crystal	space group	case	functional	remark	net magnetic moment μ [Bohr magnetons per atom]	lab value
La2RuAlO6	R-3	-	WC	-	0.10	-
Co5Al4Pb	P4/mmm	-	DFT (LDA)	-	0.00	-
HfTaV2O6	R3	at 10 GPa	DFT-PBEsol	-	0.10	-
rutile vanadium(IV) oxide	P4_2/mnm	-	MS-PBEl	-	0.33	-
Sr2CrTaO6	Fm-3m	spins ferromagnetic	HLE17	-	0.30	-
tetragonal MnCu5P	P4/mmm	-	WC	-	0.61	-
monoclinic C2H8MnN2O4Te2	P2_1/c	at p = 8 GPa	LDA+U	-	0.26	-
tetragonal RuMn2Al3	P4/mmm	-	MVS	-	1.04	-
orthorhombic TiHf2VO8	C222	-1% (100) biaxial strain	OFR2	-	0.08	-
NaBaVF6	P312	+1% biaxial strain in the (0001) plane, other dimensions held	sX-LDA	-	0.22	-
Eu2O2Se	P-3m1	-	DFT-PBEsol	-	2.40	-
orthorhombic Mn3SnN	Cmcm	-	HISS	doubtful: it relaxed to a cell whose proportions differ from the given one's by over 8%	2.60	Mn3SnN (perovskite, Pm-3m): saturation moment per atom = 0.396 μB (ferromagnetic, per Mn atom)